Relaxed structures from a DFT study of these cases:
- Ti on Si's site with added H near the interface of nitrided SiO2 on the polar faces of 4H-SiC
- Ti on Si's site near the interface of nitrided SiO2 on the polar faces of 4H-SiC

They can include metastable forms and reference structures, such as a clean host or a free molecule. Learned potentials proposed many of the starting structures, and made any amorphous part.

A periodic cell (C83H4N13O62Si121Ti, charge -1), relaxed in r2SCAN:
284
Lattice="11.0972 0 0 -0.4268 11.089 0 -0.4669 -0.38 26.8402" pbc="T T T"
C 7.984 0.712 0.542
C 2.024 2.069 0.714
C 3.284 7.299 0.696
C 0.207 7.96 0.687
C 10.127 2.95 0.795
C 6.338 6.528 0.757
N 5.002 1.388 0.919
C 1.213 5.069 0.861
N 8.373 8.796 0.884
N 5.403 9.576 0.864
N 2.448 10.26 0.939
N 10.541 10.981 0.894
N 7.091 3.62 0.965
N 4.191 4.296 0.969
N 9.248 5.836 1.002
Si 9.727 1.145 1.31
Si 5.025 7.864 1.287
Si 1.992 8.562 1.335
Si 10.044 9.299 1.299
Si 7.101 10.017 1.257
Si 1.574 0.334 1.364
Si 6.678 1.914 1.35
Si 3.756 2.599 1.365
Si 0.761 3.344 1.427
Si 8.773 4.148 1.431
Si 5.839 4.788 1.438
Si 2.942 5.525 1.429
Si 8.047 7.087 1.407
Si 4.137 10.768 1.364
Si -0.16 6.262 1.468
C 1.576 0.388 3.247
C 9.681 1.145 3.21
C 6.708 1.868 3.236
C 4.992 7.784 3.199
C 1.991 8.507 3.228
C 10.124 9.249 3.207
C 7.127 10.039 3.182
C 4.141 10.744 3.247
C 3.711 2.602 3.256
C 0.743 3.345 3.289
C 8.828 4.1 3.293
C 5.853 4.84 3.299
C 2.881 5.574 3.292
C -0.121 6.299 3.314
C 7.978 7.068 3.277
Si 8.835 10.497 3.848
Si 6.276 0.151 3.879
Si 3.285 0.88 3.893
Si 0.298 1.615 3.886
Si 8.403 2.366 3.888
Si 5.425 3.101 3.899
Si 2.451 3.84 3.915
Si 10.543 4.573 3.922
Si 7.554 5.34 3.925
Si 4.581 6.074 3.91
Si 1.589 6.796 3.911
Si 9.688 7.549 3.908
Si 6.697 8.309 3.865
Si 3.709 9.017 3.868
Si 0.72 9.749 3.876
C 8.834 10.491 5.749
C 6.279 0.15 5.774
C 3.29 0.884 5.78
C 0.298 1.618 5.771
C 8.407 2.366 5.774
C 5.433 3.106 5.781
C 2.446 3.845 5.793
C 10.544 4.581 5.794
C 7.554 5.338 5.801
C 4.577 6.074 5.795
C 1.585 6.799 5.795
C 9.685 7.546 5.788
C 6.693 8.294 5.771
C 3.71 9.014 5.77
C 0.725 9.745 5.768
Si 1.58 0.38 6.401
Si 9.684 1.125 6.388
Si 6.705 1.872 6.417
Si 3.73 2.611 6.408
Si 0.73 3.347 6.405
Si 8.83 4.097 6.408
Si 5.849 4.835 6.427
Si 2.873 5.572 6.424
Si -0.131 6.313 6.413
Si 7.977 7.062 6.425
Si 4.991 7.796 6.426
Si 2.006 8.521 6.424
Si 10.115 9.266 6.411
Si 7.129 10.01 6.412
Si 4.145 10.742 6.41
C 1.584 0.378 8.277
C 9.679 1.125 8.255
C 6.704 1.876 8.304
C 3.74 2.615 8.273
C 0.727 3.353 8.273
C 8.823 4.103 8.277
C 5.845 4.834 8.312
C 2.874 5.571 8.3
C -0.136 6.319 8.284
C 7.979 7.059 8.313
C 4.989 7.79 8.316
C 2.004 8.519 8.311
C 10.117 9.268 8.293
C 7.13 10.006 8.304
C 4.15 10.741 8.294
Si -0.136 -0.09 8.918
Si 7.984 0.643 8.938
Si 4.994 1.378 8.94
Si 2.037 2.107 8.88
Si 10.092 2.852 8.866
Si 7.128 3.605 8.94
Si 1.158 5.104 8.9
Si 9.265 5.819 8.938
Si 2.445 10.242 8.946
Si 4.141 4.334 8.958
Si 6.27 6.56 8.954
Si 3.282 7.291 8.976
Si 0.29 8.033 8.955
Si 8.417 8.784 8.96
Si 5.422 9.509 8.957
C 2.068 2.173 10.691
C 10.081 2.856 10.715
C 10.859 -0.089 10.768
C 7.965 0.651 10.837
C 4.988 1.38 10.838
C 7.134 3.609 10.834
C 1.154 5.122 10.763
C 9.265 5.812 10.838
C 6.274 6.556 10.848
C 0.274 8.01 10.849
C 2.522 10.179 10.805
C 4.155 4.34 10.868
C 3.271 7.274 10.879
C 8.425 8.781 10.851
C 5.433 9.493 10.86
Si 0.739 3.342 11.157
Si 9.686 1.166 11.434
Si 6.687 1.886 11.45
Si 8.861 4.078 11.439
Si 7.989 7.063 11.448
Si 3.692 2.61 11.468
Si 5.864 4.836 11.485
Si 2.842 5.55 11.495
Si -0.125 6.292 11.49
Si 4.976 7.761 11.501
Si 1.959 8.538 11.52
Si 10.166 9.312 11.514
Si 7.136 10.002 11.466
Si 4.154 10.734 11.474
Ti 1.557 0.358 11.619
H 0.739 9.863 12.179
C 0.735 3.308 12.89
C 9.723 1.175 13.344
C 6.679 1.891 13.323
C 7.991 7.055 13.319
C 3.682 2.607 13.4
C 8.897 4.057 13.36
C 5.9 4.835 13.401
C 2.824 5.498 13.437
C -0.133 6.258 13.45
C 4.969 7.728 13.429
C 1.981 8.457 13.424
C 10.075 9.301 13.44
C 7.105 10.018 13.358
C 4.123 10.719 13.386
C 1.578 0.444 13.772
Si 8.407 2.364 13.93
Si 2.209 3.74 13.902
Si -0.376 4.393 13.898
Si 7.655 5.33 13.935
Si 6.252 0.165 13.963
Si 0.353 1.847 13.976
Si 5.419 3.133 13.999
Si 9.663 7.58 13.982
Si 6.697 8.268 13.982
Si 3.68 8.977 13.963
Si 8.802 10.553 13.964
Si 3.325 0.895 14.1
Si 4.549 5.968 14.059
Si 1.568 6.721 14.101
Si 0.711 9.743 14.092
C 0.714 3.358 15.214
H 6.711 8.264 15.465
O 8.405 2.207 15.576
O 7.94 5.436 15.558
O 3.495 8.929 15.594
O 8.575 10.748 15.607
N 6.331 0.421 15.714
O 3.692 0.991 15.713
O 4.557 5.692 15.709
N 9.504 7.743 15.704
N 5.407 3.122 15.768
N 1.632 6.755 15.891
N 0.734 9.374 15.87
Si 7.951 0.768 16.204
Si 5.114 1.489 16.33
H 0.694 3.353 16.303
Si 2.133 8.405 16.313
Si 8.984 6.291 16.452
Si 5.012 4.506 16.737
O 10.347 5.41 16.744
Si -0.616 8.735 16.733
Si 0.608 6.223 17.199
O 6.108 5.172 17.747
O 7.945 0.888 17.788
O 3.906 3.934 17.831
O 8.229 6.742 17.782
O 0.019 7.64 17.773
O 2.603 8.363 17.847
O 9.747 9.649 17.862
O 4.982 1.556 17.955
Si 6.872 6.346 18.542
O 1.161 5.624 18.633
O 5.965 7.683 18.698
O 0.293 0.629 18.821
Si 4.013 2.601 18.758
O 2.544 1.96 18.956
Si 10.011 10.459 19.225
Si 7.633 0.397 19.282
O 6.042 10.347 19.332
Si 2.478 8.828 19.367
O 2.079 10.394 19.371
Si 1.737 0.718 19.555
Si 5.545 8.844 19.746
O 9.016 -0.22 19.811
O 7.42 5.817 19.965
Si 0.681 6.366 20.031
O 3.958 8.778 20.013
O 10.137 6.218 20.135
O 1.444 7.82 20.122
O 7.403 1.739 20.153
O 4.608 2.846 20.236
O -0.378 9.801 20.572
Si 8.799 5.527 20.763
O 8.921 3.898 20.878
O 6.242 8.452 21.147
O 1.43 0.856 21.158
Si 7.913 2.714 21.352
O 1.182 5.636 21.4
Si 5.119 2.63 21.747
Si 0.214 10.676 21.825
O 6.543 3.389 21.921
O 5.423 1.082 22.148
O 8.572 6.143 22.233
O 7.601 10.429 22.17
O 8.649 1.842 22.508
Si 6.607 9.211 22.507
O 10.533 0.06 22.771
O 3.98 3.129 22.766
O 1.263 9.911 22.799
Si 8.977 0.335 23.006
Si 1.285 5.785 23
O 5.305 9.817 23.242
O 2.338 6.928 23.441
Si 5.277 0.246 23.527
Si 7.725 6.616 23.501
O 7.329 8.169 23.465
O 1.825 4.382 23.568
O 6.392 5.71 23.667
O -0.106 6.137 23.734
O 3.718 0.232 23.874
Si 3.18 3.67 24.05
Si 2.033 10.365 24.158
O 8.63 0.017 24.574
O 4.583 7.327 24.68
O 6.145 0.873 24.765
O 4.196 4.69 24.789
Si 5.292 5.873 24.83
O 8.629 6.541 24.818
Si 2.986 7.53 24.786
O 2.569 9.065 24.93
O 1.501 0.139 25.122
O 2.648 2.537 25.073
Si 10.122 6.059 25.098
O -0.056 2.167 25.204
O 8.268 2.374 25.343
Si 7.602 0.871 25.512
O 9.979 4.474 25.454
Si 1.419 1.659 25.684
Si 9.732 2.918 25.82
O 2.529 6.708 26.116
O -0.288 7.156 26.115
O 6.128 5.884 26.205
H 0.793 4.696 26.612

A periodic cell (C83H4N13O62Si121Ti, charge -1), relaxed in r2SCAN:
284
Lattice="11.0972 0 0 -0.4268 11.089 0 -0.4669 -0.38 26.8402" pbc="T T T"
C 7.978 0.703 0.543
C 2.018 2.06 0.715
C 3.279 7.289 0.696
C 0.201 7.95 0.687
C 10.121 2.941 0.796
C 6.332 6.518 0.757
N 4.997 1.378 0.92
C 1.207 5.06 0.861
N 8.366 8.787 0.885
N 5.397 9.566 0.865
N 2.442 10.251 0.939
N 10.535 10.972 0.895
N 7.085 3.61 0.966
N 4.184 4.286 0.969
N 9.241 5.826 1.002
Si 9.721 1.136 1.311
Si 5.019 7.854 1.287
Si 1.986 8.552 1.335
Si 10.038 9.29 1.299
Si 7.095 10.007 1.258
Si 1.568 0.324 1.364
Si 6.672 1.904 1.352
Si 3.75 2.59 1.365
Si 0.755 3.334 1.428
Si 8.767 4.138 1.431
Si 5.833 4.778 1.438
Si 2.936 5.516 1.429
Si 8.04 7.078 1.407
Si 4.131 10.759 1.365
Si -0.167 6.252 1.467
C 1.57 0.379 3.248
C 9.675 1.135 3.21
C 6.702 1.857 3.238
C 4.985 7.774 3.199
C 1.984 8.497 3.228
C 10.117 9.24 3.208
C 7.12 10.03 3.183
C 4.134 10.734 3.247
C 3.705 2.592 3.256
C 0.737 3.336 3.289
C 8.821 4.09 3.294
C 5.847 4.831 3.299
C 2.874 5.565 3.292
C -0.128 6.289 3.312
C 7.971 7.059 3.278
Si 8.829 10.488 3.849
Si 6.269 0.141 3.881
Si 3.279 0.87 3.894
Si 0.291 1.605 3.886
Si 8.398 2.355 3.889
Si 5.42 3.091 3.899
Si 2.446 3.83 3.914
Si 10.536 4.564 3.921
Si 7.547 5.33 3.925
Si 4.574 6.064 3.911
Si 1.583 6.786 3.91
Si 9.681 7.539 3.908
Si 6.691 8.299 3.866
Si 3.702 9.007 3.868
Si 0.713 9.739 3.876
C 6.27 0.139 5.777
C 3.283 0.873 5.782
C 0.291 1.608 5.771
C 8.403 2.354 5.776
C 5.427 3.096 5.781
C 2.439 3.835 5.791
C 10.535 4.574 5.792
C 7.547 5.327 5.801
C 4.571 6.064 5.795
C 1.578 6.787 5.794
C 9.678 7.537 5.789
C 6.686 8.284 5.771
C 3.703 9.004 5.771
C 0.718 9.736 5.768
C 8.827 10.481 5.752
Si 1.573 0.37 6.402
Si 9.68 1.113 6.394
Si 6.7 1.862 6.418
Si 3.724 2.601 6.407
Si 0.722 3.341 6.399
Si 8.823 4.086 6.408
Si 5.842 4.824 6.428
Si 2.867 5.561 6.423
Si -0.138 6.305 6.413
Si 7.969 7.052 6.423
Si 4.985 7.786 6.427
Si 1.998 8.509 6.42
Si 10.108 9.258 6.413
Si 7.121 10.001 6.414
Si 4.136 10.731 6.416
C 1.575 0.367 8.279
C 9.678 1.111 8.265
C 6.699 1.865 8.3
C 3.734 2.606 8.272
C 0.717 3.348 8.264
C 8.817 4.092 8.277
C 5.838 4.823 8.313
C 2.869 5.559 8.3
C -0.144 6.311 8.286
C 7.97 7.048 8.312
C 4.983 7.781 8.316
C 1.995 8.504 8.306
C 10.11 9.258 8.296
C 7.12 9.997 8.305
C 4.136 10.729 8.303
Si -0.137 -0.106 8.941
Si 7.978 0.634 8.943
Si 4.991 1.369 8.945
Si 2.026 2.104 8.858
Si 10.085 2.841 8.866
Si 7.121 3.594 8.941
Si 1.151 5.096 8.896
Si 9.257 5.808 8.936
Si 2.429 10.223 8.949
Si 4.136 4.32 8.967
Si 6.262 6.548 8.954
Si 3.277 7.278 8.966
Si 0.283 8.026 8.953
Si 8.406 8.775 8.951
Si 5.411 9.501 8.968
C 2.05 2.204 10.667
C 10.075 2.844 10.716
C 10.885 -0.121 10.795
C 7.968 0.642 10.839
C 5.004 1.374 10.829
C 7.131 3.601 10.835
C 1.147 5.125 10.76
C 9.26 5.805 10.836
C 6.266 6.544 10.847
C 8.402 8.768 10.845
C 2.476 10.139 10.812
C 4.147 4.318 10.873
C 3.274 7.255 10.873
C 0.268 8.021 10.862
C 5.413 9.492 10.865
Si 0.719 3.355 11.157
Si 9.697 1.141 11.436
Si 8.855 4.067 11.44
Si 7.977 7.047 11.446
Si 6.688 1.876 11.451
Si 3.682 2.559 11.507
Si 5.852 4.821 11.486
Si 2.844 5.527 11.496
Si -0.134 6.289 11.491
Si 4.979 7.759 11.501
Si 1.978 8.483 11.498
Si 10.109 9.289 11.482
Si 7.114 10.001 11.465
Si 4.104 10.749 11.502
Ti 1.634 0.452 11.598
H 3.197 0.881 12.182
C 0.743 3.296 12.89
C 9.719 1.173 13.341
C 6.678 1.884 13.328
C 7.995 7.056 13.315
C 3.697 2.656 13.445
C 8.897 4.052 13.36
C 5.906 4.835 13.403
C 2.816 5.51 13.434
C -0.136 6.252 13.445
C 4.966 7.717 13.427
C 1.96 8.493 13.399
C 10.116 9.308 13.409
C 7.121 10.008 13.358
C 4.158 10.69 13.412
C 1.553 0.417 13.77
Si 8.405 2.357 13.93
Si 2.212 3.746 13.914
Si -0.378 4.381 13.897
Si 7.656 5.33 13.93
Si 6.265 0.151 13.973
Si 3.33 0.892 14.038
Si 0.349 1.832 13.975
Si 5.427 3.138 14.018
Si 9.673 7.581 13.969
Si 6.696 8.264 13.98
Si 3.685 8.976 13.96
Si 8.815 10.553 13.955
Si 4.548 5.96 14.059
Si 1.558 6.729 14.089
Si 0.709 9.748 14.15
C 0.71 3.35 15.213
H 6.709 8.255 15.463
O 8.417 2.198 15.577
O 7.932 5.44 15.554
O 3.485 8.894 15.588
O 8.591 10.739 15.601
N 6.345 0.409 15.722
O 3.699 0.983 15.677
O 4.548 5.673 15.707
N 9.504 7.75 15.692
N 5.433 3.111 15.785
N 1.617 6.751 15.883
N 0.735 9.369 15.891
Si 7.963 0.759 16.205
Si 5.108 1.472 16.32
H 0.682 3.348 16.302
Si 2.134 8.384 16.323
Si 8.974 6.298 16.443
Si 5.016 4.492 16.741
O 10.332 5.411 16.737
Si -0.628 8.73 16.741
Si 0.596 6.215 17.194
O 6.105 5.175 17.747
O 7.966 0.873 17.79
O 3.909 3.921 17.834
O 8.219 6.759 17.771
O 0.012 7.633 17.773
O 4.967 1.531 17.947
O 2.606 8.34 17.853
O 9.739 9.643 17.869
Si 6.867 6.351 18.538
O 1.153 5.616 18.627
O 5.955 7.684 18.699
O 0.278 0.625 18.829
Si 4.008 2.582 18.752
O 2.533 1.95 18.95
Si 10.002 10.451 19.234
Si 7.631 0.389 19.281
O 6.035 10.345 19.33
Si 2.473 8.819 19.37
O 2.062 10.382 19.356
Si 1.729 0.71 19.552
Si 5.538 8.844 19.747
O 9.005 -0.238 19.824
O 7.421 5.821 19.957
Si 0.677 6.355 20.029
O 3.95 8.781 20.019
O 7.401 1.734 20.149
O 10.134 6.211 20.133
O 1.438 7.809 20.122
O 4.601 2.821 20.232
O -0.383 9.791 20.576
Si 8.794 5.522 20.761
O 8.913 3.893 20.874
O 6.236 8.451 21.146
O 1.432 0.843 21.158
Si 7.906 2.708 21.349
O 1.178 5.626 21.398
Si 5.113 2.617 21.744
Si 0.21 10.668 21.828
O 6.535 3.381 21.915
O 5.422 1.071 22.151
O 8.566 6.136 22.231
O 7.595 10.423 22.178
O 8.642 1.838 22.507
Si 6.601 9.204 22.51
O 10.529 0.059 22.77
O 3.974 3.118 22.764
O 1.257 9.901 22.803
Si 8.972 0.332 23.008
Si 1.28 5.775 22.998
O 5.299 9.807 23.247
O 2.332 6.92 23.44
Si 5.273 0.237 23.53
Si 7.719 6.607 23.5
O 7.322 8.159 23.465
O 1.82 4.372 23.565
O 6.388 5.699 23.667
O -0.111 6.126 23.732
O 3.713 0.225 23.875
Si 3.175 3.66 24.047
Si 2.029 10.357 24.16
O 8.63 0.014 24.577
O 4.578 7.316 24.677
O 6.141 0.864 24.768
O 4.191 4.679 24.787
Si 5.287 5.862 24.829
O 8.625 6.532 24.817
Si 2.981 7.521 24.785
O 2.566 9.056 24.93
O 1.496 0.13 25.124
O 2.641 2.528 25.072
Si 10.117 6.05 25.097
O -0.062 2.158 25.205
O 8.261 2.369 25.345
Si 7.598 0.864 25.514
O 9.974 4.466 25.455
Si 1.413 1.65 25.685
Si 9.726 2.909 25.821
O 2.523 6.699 26.116
O -0.294 7.147 26.114
O 6.121 5.874 26.205
H 0.787 4.685 26.612

A periodic cell (C83H4N13O62Si121Ti, charge -1), relaxed in r2SCAN:
284
Lattice="11.0972 0 0 -0.4268 11.089 0 -0.4669 -0.38 26.8402" pbc="T T T"
C 7.986 0.702 0.544
C 2.026 2.059 0.716
C 3.286 7.288 0.697
C 0.209 7.949 0.687
C 10.129 2.94 0.797
C 6.339 6.517 0.758
N 5.004 1.377 0.921
C 1.215 5.058 0.862
N 8.374 8.786 0.885
N 5.405 9.565 0.866
N 2.449 10.249 0.94
N 10.543 10.971 0.896
N 7.093 3.609 0.968
N 4.192 4.284 0.971
N 9.249 5.825 1.002
Si 9.729 1.135 1.312
Si 5.027 7.853 1.288
Si 1.994 8.551 1.337
Si 10.046 9.289 1.299
Si 7.103 10.006 1.259
Si 1.576 0.323 1.365
Si 6.679 1.903 1.353
Si 3.758 2.588 1.367
Si 0.763 3.333 1.429
Si 8.775 4.137 1.433
Si 5.841 4.777 1.439
Si 2.944 5.515 1.43
Si 8.048 7.076 1.407
Si 4.139 10.757 1.366
Si -0.158 6.25 1.467
C 1.578 0.378 3.249
C 9.683 1.134 3.211
C 6.709 1.856 3.24
C 4.993 7.773 3.2
C 1.993 8.496 3.229
C 10.125 9.238 3.208
C 7.128 10.028 3.184
C 4.142 10.733 3.249
C 3.713 2.591 3.258
C 0.745 3.334 3.291
C 8.829 4.089 3.295
C 5.855 4.829 3.301
C 2.882 5.564 3.293
C -0.119 6.287 3.313
C 7.978 7.057 3.277
Si 8.836 10.487 3.849
Si 6.277 0.14 3.883
Si 3.287 0.869 3.896
Si 0.3 1.604 3.888
Si 8.405 2.354 3.891
Si 5.427 3.09 3.902
Si 2.454 3.829 3.916
Si 10.545 4.561 3.923
Si 7.555 5.329 3.925
Si 4.582 6.063 3.911
Si 1.59 6.785 3.911
Si 9.689 7.535 3.905
Si 6.699 8.298 3.866
Si 3.71 9.006 3.87
Si 0.722 9.738 3.877
C 8.836 10.479 5.749
C 6.278 0.138 5.779
C 3.291 0.872 5.784
C 0.3 1.606 5.774
C 8.41 2.353 5.778
C 5.435 3.094 5.784
C 2.448 3.834 5.794
C 10.545 4.569 5.795
C 7.555 5.325 5.801
C 4.58 6.064 5.796
C 1.587 6.787 5.796
C 9.686 7.53 5.783
C 6.695 8.283 5.772
C 3.711 9.003 5.773
C 0.727 9.734 5.769
Si 1.582 0.369 6.405
Si 9.687 1.113 6.394
Si 6.708 1.86 6.423
Si 3.732 2.6 6.41
Si 0.732 3.337 6.406
Si 8.831 4.085 6.41
Si 5.851 4.823 6.428
Si 2.875 5.561 6.423
Si -0.13 6.302 6.414
Si 7.978 7.049 6.423
Si 4.994 7.785 6.427
Si 2.006 8.51 6.425
Si 10.115 9.249 6.403
Si 7.13 10 6.415
Si 4.144 10.73 6.418
C 1.585 0.365 8.284
C 9.685 1.11 8.261
C 6.707 1.864 8.309
C 3.742 2.605 8.277
C 0.73 3.345 8.273
C 8.825 4.09 8.277
C 5.847 4.823 8.314
C 2.878 5.561 8.299
C -0.136 6.307 8.286
C 7.979 7.043 8.312
C 4.993 7.781 8.317
C 2.005 8.506 8.313
C 10.115 9.243 8.279
C 7.131 9.997 8.305
C 4.146 10.73 8.306
Si -0.137 -0.124 8.909
Si 4.997 1.367 8.948
Si 2.036 2.1 8.873
Si 10.095 2.84 8.872
Si 7.132 3.593 8.945
Si 1.161 5.096 8.902
Si 9.267 5.805 8.941
Si 8.414 8.771 8.946
Si 7.99 0.635 8.956
Si 4.144 4.324 8.959
Si 6.271 6.548 8.953
Si 3.286 7.279 8.97
Si 0.292 8.021 8.952
Si 5.424 9.501 8.962
Si 2.442 10.225 8.966
C 2.078 2.189 10.694
C 10.083 2.858 10.715
C 10.439 10.907 10.746
C 7.991 0.651 10.845
C 4.992 1.369 10.845
C 7.137 3.602 10.839
C 1.161 5.127 10.759
C 9.269 5.806 10.842
C 6.275 6.545 10.848
C 8.406 8.762 10.841
C 2.506 10.151 10.824
C 4.158 4.333 10.87
C 3.287 7.255 10.875
C 0.284 8.014 10.861
C 5.438 9.489 10.862
Si 0.731 3.35 11.178
Si 8.866 4.067 11.45
Si 7.985 7.046 11.449
Si 9.779 1.146 11.465
Si 6.704 1.873 11.454
Si 3.711 2.609 11.479
Si 5.867 4.827 11.489
Si 2.845 5.538 11.502
Si -0.12 6.285 11.498
Si 4.989 7.759 11.502
Si 1.995 8.495 11.494
Si 10.11 9.259 11.474
Si 7.137 10.015 11.465
Si 4.143 10.721 11.476
Ti 1.535 0.438 11.568
H 0.314 1.49 12.054
C 0.746 3.403 12.909
C 6.676 1.896 13.329
C 7.998 7.066 13.318
C 9.688 1.181 13.374
C 3.679 2.615 13.405
C 8.899 4.063 13.376
C 5.902 4.841 13.404
C 2.832 5.52 13.444
C 4.971 7.734 13.428
C 1.966 8.497 13.395
C 10.119 9.325 13.403
C 7.117 10.018 13.359
C 4.136 10.721 13.385
C -0.133 6.277 13.457
C 1.593 0.424 13.733
Si 0.362 1.858 13.887
Si 8.399 2.37 13.949
Si 2.21 3.763 13.935
Si -0.373 4.412 13.936
Si 7.659 5.338 13.937
Si 6.261 0.168 13.964
Si 5.418 3.136 14.001
Si 9.678 7.598 13.972
Si 6.7 8.276 13.982
Si 3.682 8.991 13.95
Si 8.809 10.569 13.964
Si 3.331 0.892 14.089
Si 4.554 5.978 14.064
Si 1.566 6.741 14.093
Si 0.72 9.759 14.137
C 0.729 3.35 15.228
H 6.712 8.264 15.464
O 8.393 2.211 15.598
O 7.931 5.459 15.561
O 3.487 8.926 15.58
O 8.578 10.736 15.613
N 6.333 0.416 15.717
O 3.693 0.987 15.705
O 4.56 5.696 15.713
N 9.504 7.771 15.694
N 5.405 3.123 15.771
N 1.629 6.774 15.886
N 0.737 9.391 15.881
Si 7.955 0.761 16.21
Si 5.114 1.486 16.327
H 0.713 3.33 16.318
Si 2.138 8.41 16.32
Si 8.976 6.319 16.446
Si 5.016 4.507 16.739
O 10.335 5.434 16.738
Si -0.622 8.751 16.738
Si 0.604 6.232 17.191
O 6.116 5.176 17.744
O 7.948 0.87 17.795
O 3.915 3.938 17.839
O 8.222 6.776 17.776
O 0.023 7.654 17.767
O 2.612 8.378 17.849
O 9.75 9.663 17.87
O 4.977 1.551 17.952
Si 6.873 6.353 18.539
O 1.159 5.632 18.624
O 5.955 7.681 18.707
O 0.292 0.639 18.834
Si 4.017 2.601 18.761
O 2.546 1.966 18.966
Si 10.013 10.467 19.236
Si 7.634 0.392 19.291
O 6.042 10.344 19.348
Si 2.479 8.834 19.374
O 2.078 10.4 19.378
Si 1.739 0.726 19.565
O 9.017 -0.221 19.826
Si 5.542 8.841 19.758
O 7.43 5.817 19.956
Si 0.683 6.366 20.028
O 3.955 8.781 20.025
O 10.14 6.217 20.133
O 1.442 7.822 20.118
O 7.406 1.74 20.155
O 4.618 2.839 20.238
O -0.374 9.802 20.577
Si 8.802 5.526 20.762
O 8.924 3.897 20.881
O 1.433 0.858 21.17
O 6.24 8.444 21.157
Si 7.917 2.712 21.355
O 1.187 5.636 21.396
Si 5.125 2.624 21.75
Si 0.218 10.675 21.832
O 6.548 3.385 21.927
O 5.429 1.075 22.152
O 8.572 6.145 22.23
O 7.602 10.424 22.176
O 8.654 1.837 22.509
Si 6.609 9.205 22.515
O 10.535 0.053 22.779
O 3.984 3.12 22.767
O 1.267 9.905 22.802
Si 8.978 0.33 23.01
Si 1.288 5.779 22.997
O 5.307 9.812 23.251
O 2.339 6.923 23.442
Si 5.28 0.241 23.532
Si 7.726 6.61 23.502
O 7.332 8.164 23.473
O 1.828 4.375 23.56
O 6.394 5.704 23.667
O -0.105 6.127 23.731
O 3.72 0.229 23.875
Si 3.181 3.663 24.048
Si 2.038 10.359 24.161
O 8.631 0.012 24.578
O 4.585 7.319 24.681
O 6.146 0.87 24.77
O 4.197 4.683 24.787
Si 5.293 5.865 24.83
O 8.632 6.529 24.818
Si 2.988 7.523 24.788
O 2.575 9.059 24.931
O 1.504 0.131 25.125
O 2.646 2.532 25.073
Si 10.125 6.049 25.097
O -0.055 2.156 25.206
O 8.269 2.369 25.346
Si 7.603 0.865 25.516
O 9.984 4.465 25.455
Si 1.421 1.651 25.686
Si 9.734 2.909 25.823
O 2.53 6.701 26.117
O -0.286 7.146 26.114
O 6.128 5.874 26.205
H 0.796 4.683 26.612
